First-principles data

Compound & System & Method & Remark & Smallest-magnitude principal value of the ⁶⁹Ga hyperfine tensor [MHz] & Middle principal value of A(⁶⁹Ga) by magnitude [MHz] & Gallium-69 hyperfine parameter along the principal axis of strongest coupling [MHz] \\
\hline
hexagonal GaN & N$_\text{Ga}$ defect, charge -2, spin 1, about C1 symmetry, nucleus: Ga with 4 N at 1.91 to 1.93 Å, 2.69 Å from the atom with the most spin & HSE06 hybrid DFT & the state is in doubt; the ground state is unsure; the isotropic part lacks core polarization & 133 & 135 & 169 \\